Simulation summary

Crystal, Space group, Case, Theory, Remark, Result
"Si(100)-(2×1), with one NH2 and one H on each dimer, and every NH2 on the same side of the row", -, "recoil ejection of SiH from the surface, kick along the outward normal to the group SiH as a whole, which has 3 Si-Si bonds to the surface and whose Si lies 2.28 Å below the highest atom, 1.18 nm² cell at 0 K, one trajectory after a recoil of 9.659 eV", r2SCAN molecular dynamics, -, "largest force drawing SiH back toward the surface 5.01 eV/Å; SiH displacement along the outward normal at peak force 1.14 Å; SiH exit angle relative to the normal as it clears the surface 46 °; E_trans,∥(SiH) on clearing the surface 0.41 eV; rotational and vibrational kinetic energy of SiH on leaving the surface 0.18 eV; total kinetic energy of the slab atoms at the moment the SiH comes clear 0.98 eV"
o-ZrO₂ (Pca21) with 6.25 cation % La filled layer by layer into adjacent cation planes stacked along [001] and compensating vacancies at 1.56% of the O positions, -, "stress-free, Zr30La2O63 cell, single domain, axis 1 the long one and 3 along the polarization as counted from fluorite", PBEsol, not checked against measurements, elastic stiffness C11 334 GPa; elastic stiffness C22 342 GPa; elastic stiffness C33 327 GPa; elastic stiffness C23 108 GPa; elastic stiffness C13 108 GPa; elastic stiffness C12 137 GPa
SF6 adsorbed on bare Rh(111), -, "coverage 1.01 per nm², intact", r2SCAN+rVV10, "at best metastable, as a reacted form is lower in r2SCAN+rVV10", surface deformation energy 0.00 eV; ΔE_def of the adsorbate 0.00 eV; adsorbate-surface interaction energy relative to the deformed fragments -0.32 eV; adsorption energy contribution from nonlocal vdW correlation -0.26 eV
a-InGaZnO₄, -, "In atom (bonded to 5 O and 1 H; to 5 O without the defect; 2.03 Å from the defect) at an O vacancy holding one H (charge +1; as H on metal; the missing O was bonded to 3 In; nearest metals In at 2.0 Å, In at 2.1 Å, In at 2.3 Å, Zn at 3.1 Å and In at 3.1 Å)", LAK on r2SCAN geometries, "such values missed their lab check, which had only other elements; a learned potential made the glass", C_Q(¹¹⁵In) -192 MHz
amorphous Si₃N₄ with surface densities of 4.3 NH₂ and 4.3 NH per nm², -, "reaction N-H* + Hf(NMe2)4 → N-Hf(NMe2)3* + HNMe2 (Hf(NMe2)4 = tetrakis(dimethylamido)hafnium) at a full inhibitor layer of dichlorodimethylsilane (bound by SiMe2Cl2 + H* → SiC2H6Cl* + HCl; 2.6 per nm²), less one molecule per cell,, 1.16 nm² cell", r2SCAN+rVV10, not checked against measurements; its edge-sharing tetrahedra may be unusually reactive; one patch of a glass that a learned potential made; the slab has a lower form, "E_TS − E(separated reactants) 0.03 eV; activation barrier relative to the adsorbed state 0.92 eV; transition-state energy difference between the inhibited and uninhibited surfaces (inhibited − uninhibited, each at its best site) 0.94 eV; reaction energy from the separated reactants to the adsorbed products -1.02 eV; reaction energy from the separated reactants to the separated products -0.63 eV"
alpha-Al₂O₃, "R-3c, No. 167", "Mg_Al–Hᵢ pair, charge 0, atom: O with 1 H at 1.00 Å, 3 Al at 1.90 to 2.16 Å and 1 Mg at 2.22 Å, 1.0 Å from the defect", PBEsol ΔSCF on r2SCAN geometries, such values missed their lab check, ΔBE(O 1s) vs. defect-free bulk 1.86 eV
Cu, Fm-3m, "O trapped at a vacancy, O next to 4 Cu", RPBE on rescaled r2SCAN geometries, not checked against measurements, "ZPE-uncorrected E_bind(O_i–vacancy) with attraction taken as positive 0.78 eV; zero-point-corrected vacancy binding energy E_bind of interstitial O (ZPE from r2SCAN, positive when binding is favorable) 0.81 eV"
"silanol-terminated SiO₂(101) in the α-cristobalite structure, α_OH = 4.9 OH/nm² (single silanols only)", -, "reaction O-Hf(NEtMe)3* + HCOOH → O-Hf(NEtMe)2(O2CH)* + HNEtMe (co-reactant's ligand exchange; following O-H* + Hf(NEtMe)4 → O-Hf(NEtMe)3* + HNEtMe; the grafted Hf is bonded to one O and one OH of the surface), 1.63 nm² cell", HSE06-D3(BJ)//r2SCAN+rVV10, r2SCAN+rVV10 missed its lab check on barriers; a higher saddle may lie on the way; a lower path may exist; other bonds change too; the saddle may be that of another motion, "energy barrier of the reverse surface reaction, from adsorbed products 1.43 eV"
Ru(cyclo[C(CHCH3)CHCHCHCH])(EtCp) adsorbed on Ru(0001), -, -, RPBE//rev-vdW-DF2, the same calculation in rev-vdW-DF2 missed its lab check, "formation energy, ΔE_form, using solid Ru, CH₄ gas and H₂ gas as references 16.14 eV"
aqueous [Ru(C3H2O4)2(H2O)2]⁻, -, "octahedral, doublet, ligand bound by 4 carboxyl O; ligand, in any protonation state: malonate", ωB97M-V/SMD//B3LYP-D4 with 12 explicit outer waters, -, combined IAO charge of all outer-sphere H2O molecules -0.07 e
monoclinic ZrO2, P21/c, "Al on Zr's site next to interstitial H, charge 0, C1 symmetry, local vibrational mode: the 2nd highest of 2, a bend or wag of H across its bond to O", PBEsol at r2SCAN's lattice, -, "ω_harm (72-site cell, 1 k-point) 918 1/cm"
N on O's site in amorphous In-Zn oxide (In:Zn = 5:1), -, -, r²SCAN, "a learned potential made the glass; not checked against measurements, and a related check on crystals missed; a single hole may be bound too weakly", σ of ε(+1/0) over sites 0.35 eV; σ of ε(0/-1) over sites 0.37 eV; standard deviation across defect sites of the +1/0 thermodynamic transition level measured from the valence band edge 0.42 eV; standard deviation across defect sites of the 0/-1 thermodynamic transition level measured from the valence band edge 0.42 eV